{"compound": "ZrNiGe", "space_group": "P63mc", "method": "r2SCAN+rVV10", "density of electronic states g(E) within roughly 0.2 eV on either side of the Fermi level [states/eV per atom]": 0.247}
{"compound": "Y2LuGaN", "space_group": "P4/mmm", "method": "GGA-PBEsol", "density of electronic states g(E) within roughly 0.2 eV on either side of the Fermi level [states/eV per atom]": 0.358, "Voigt–Reuss–Hill shear modulus [GPa]": 73.23, "polycrystalline Young's modulus (Hill) [GPa]": 176.5, "elastic constant C11 [GPa]": 216.0, "elastic constant C12 [GPa]": 35.74, "elastic constant C13 [GPa]": 44.13}
{"compound": "AgB", "space_group": "P-3m1", "method": "r²SCAN", "density of electronic states g(E) within roughly 0.2 eV on either side of the Fermi level [states/eV per atom]": 0.325, "mean Fermi speed [10⁵ m/s]": 8.735, "direction-averaged ωp [eV]": 8.042, "bare in-plane plasma frequency ωp,ab [eV]": 8.673, "intraband plasma frequency ωp (E ∥ c) [eV]": 6.601, "ρ × λ (directional average) [10⁻¹⁶ Ω m²]": 8.198}
{"compound": "RhPt5", "space_group": "Cmmm", "system": "+3% (010) biaxial strain", "method": "HSE", "density of electronic states g(E) within roughly 0.2 eV on either side of the Fermi level [states/eV per atom]": 1.292, "elastic strain energy [meV atom⁻¹]": 14.94, "average in-plane stress (σxx + σyy)/2 (tensile > 0) [GPa]": 3.556}